When Na2YS2 (space group P-3m1, No. 164) is calculated with DFT (r2SCAN), the density is 2.48 g/cm³, the energy above competing phases is 29 meV/atom, the cohesive energy is 4.12 eV/atom and the states at Fermi level is 0.21 per eV per atom. We ran r2SCANh on Tl2CdTe2 (space group Ibam) and found that its static dielectric constant is 25.9.